BuSH adsorbed on bare NiAl(110), coverage 1.08 per nm², intact / r²SCAN+rVV10 / shortest bond from adsorbate S to surface Ni 2.25 Å / largest change in S-C bond length on adsorption 0.021 Å